Task: estimate the DD-PBE0 on HSE06 geometries result for Pt on the Al site (PtAl) in AlN (charge +1, spin 1, about C3v symmetry, nucleus: Al with 4 N at 1.87 to 1.91 Å, 2.99 Å from the atom with the most spin, mean of 3 alike) (remark: the isotropic part lacks core polarization).
Answer: isotropic ²⁷Al hyperfine coupling a -4.14 MHz and axial ²⁷Al hyperfine coupling b (A∥ = a + 2b) 0.41 MHz

Q: What does r2SCAN+rVV10 give for the reaction AsH3(g) + CH3* → AsH2* + CH4(g) (exchange with a surface group; the molecule's H atom bonds to the surface group's C atom, and the rest of the molecule stays on the surface) at a surface Ga atom on otherwise bare GaP(001)(2×4) mixed-dimer surface (a neighbouring P bears H, 2.36 nm² cell)?
A: The Bader charge of the reacting Ga atom at the transition state is 0.58 e, the Bader charge of the reacting C atom at the transition state is -0.41 e, the Bader charge of the reacting As atom at the transition state is 0.30 e and the Bader charge of the reacting H atom at the transition state is 0.16 e.

Task: estimate the ωB97M-V/SMD//B3LYP-D4 result for the first transition state in the aqueous cleavage of the Ga-O bond of Ga(OH)2(H2O)-OSi(OH)3 (a cluster model of a silicate of Ga) by H2O2 (keeping its O-O bond) (3 further explicit waters, etchant at 1 mol/L, a path on which the metal first binds the new group; at this point: Ga-O forms).
Answer: Ga-O Wiberg bond order (bond to the leaving group) 0.58, intrinsic atomic orbital charge on the central Ga 1.36 e, intrinsic atomic orbital charge on the leaving O -1.00 e and Ga-O Wiberg bond order (forming bond) 0.10

Task: estimate the GGA-PBEsol result for the band of the bend of CH bonded to two C and Hf (mixed with the C-C stretch of CH bonded to two C and Hf; the 4th highest in wavenumber of 6 such; 2 modes per cell) at the reacting site after the step O-H* + (O)2Hf(C5H5)(NMe2)* → (O)3Hf(C5H5)* + HNMe2 (earlier: HfCp(NMe2)3 binds at O-H and loses NMe2 as HNMe2, then the grafted group loses NMe2 as HNMe2 to another O-H) on amorphous SiO2 with 4.1 OH per nm² (1.5 nm² cell) (remark: not checked against measurements; one small patch, and a learned potential made the glass; the product may have lower forms).
Answer: infrared intensity (per cell, field normal to the surface) 6.9 km/mol